Formula  Theory  Remark  n-type SBH [eV]  p-type SBH [eV]
HfSi–AlAs (001) interface  r²SCAN with HSE06 band edges  this method failed a lab check: a barrier's change between two contacts on one III–V crystal; this method failed a lab check: a barrier's change between two nitrides or other such compounds on Si or Ge  1.02  0.972
NbSi2–SiGe (110) interface  r²SCAN with HSE06 band edges  -  0.606  0.429